First-principles data

crystal  symmetry  theory  remark  result
strontium ruthenium selenide (Sr2RuSe4)  #139  MACE-MPA-0 (machine-learned potential)  without LO-TO splitting  highest Γ-point phonon frequency 227 cm-1
zirconium tantalum carbide (Zr2TaC2)  #15  AM05  -  calculated energy gap 0.00 eV